DFT results

At the DFT-r2SCAN level, Co2Be9Ge (space group P-4m2) shows a calculated density of 4.51 g/cm^3, a ΔE vs. competing phases of 16 meV per atom, a crystal binding energy relative to isolated atoms of 4.10 eV/atom and a DOS at the Fermi level of 0.06 per eV per atom.
At the DFT-r2SCAN level, IrRuO3 (space group P1) shows a calculated density of 10.28 g/cm^3, a ΔE vs. competing phases of 75 meV per atom, a crystal binding energy relative to isolated atoms of 5.32 eV/atom and a DOS at the Fermi level of 0.47 per eV per atom.
At the r²SCAN+U level, TiZrO3 (space group Ibca) shows a calculated density of 5.00 g/cm^3 and a ΔE vs. competing phases of 66 meV per atom.
At the DFT-r2SCAN level, ZnCoZr3 (space group Pnn2) shows a calculated density of 7.10 g/cm^3, a ΔE vs. competing phases of 112 meV per atom, a crystal binding energy relative to isolated atoms of 4.80 eV/atom and a DOS at the Fermi level of 0.85 per eV per atom.
At the r²SCAN+rVV10 level, Mg2TiO6Se (space group P-1) (without spin polarization) shows a calculated density of 3.77 g/cm^3 and a crystal binding energy relative to isolated atoms of 5.36 eV/atom.
According to r²SCAN+rVV10, ZrInTbS5 (space group C2/m) has a calculated density of 5.01 g/cm^3, a ΔE vs. competing phases of 40 meV per atom and a DOS at the Fermi level of 0.03 per eV per atom.
According to r²SCAN+rVV10, AgNdRaTe3 (space group Cmcm) has a calculated density of 6.95 g/cm^3.
At the DFT-r2SCAN level, RuInO3 (space group P2_1/c) shows a calculated density of 7.72 g/cm^3, a ΔE vs. competing phases of 212 meV per atom, a crystal binding energy relative to isolated atoms of 4.69 eV/atom and a DOS at the Fermi level of 0.10 per eV per atom.